Calculated properties

Formula & Space group & Theory & Calculated band gap [eV] \\
\hline
Bi₂Se₂S & R3m & HSE06 & 1.0 \\